Calculated properties

1. HfSc2SrGe2 in No. 107: LDA electronic DOS in a window of about ±0.2 eV centered on the Fermi energy 1.240 states/eV per atom
2. TiAu2 in I4/mmm, (001) surface, 16.9 Å film: GGA-PBEsol electronic DOS in a window of about ±0.2 eV centered on the Fermi energy 0.975 states/eV per atom, spin polarization around the Fermi energy 8.79 %, max. atomic spin moment ms 0.289 Bohr magnetons
3. SnSi3O8 in No. 65, neutral Si monovacancy (V_Si) (site 2 of 2), supercell size: 24 atoms: r²SCAN (remark: doubtful: the moment doesn't fit the electron count, so bands are partly filled on this k-mesh) calculated largest eigenvalue gap in the neighborhood of the Fermi level 4.180 eV, calculated energy gap between occupied and unoccupied states 0.000 eV
4. Rb3Bi in P63/mmc, (0001) surface, 17.4 Å film: GGA-PBE valence band maximum below the vacuum level 2.2 eV